- CaCs2O4Zn2 [C2/m, no. 12]: DFT-HSE06 calculated band-gap energy 3.79 eV
- BaK8Se6 [I-42m, no. 121]: r²SCAN+rVV10 magnitude of the Ba quadrupole coupling constant 62.9 MHz, highest ν_NQR(Ba) 31.5 MHz